A sheet of In3Sb3Se2STe6 was studied in PBEsol (remark: doubtful), where its E_vac − E_VBM equals 5.55 eV.
Within PBE, a sheet of thallium(I) fluoride-I (P4/nmm) (4 layers) is found to have an E_vac − E_VBM of 5.40 eV.
a (11-20)-oriented In2CO surface (P3m1) (7.4 Å film) was studied in PBE, where its E_vac − E_VBM equals 4.90 eV.
Within r2SCAN+D3(BJ), a sheet of In2SeS (R3m) (1 layer) (remark: doubtful) is found to have an E_vac − E_VBM of 6.40 eV.